O vacancy near the o-HfO2(100)/a-SiO2 interface, 5.7 Å into the amorphous SiO2 from interface 1, at a site bonded to 2 Si by TASK (remark: one site in one model; includes a wider rearrangement of the stack; the same calculation in HSE06 missed its lab check) -> (+2/0) charge transition level above the VBM of orthorhombic HfO2 2.17 eV